DFT results

1. CrSiS3 (No. 148): HSE theoretical band gap 2.48 eV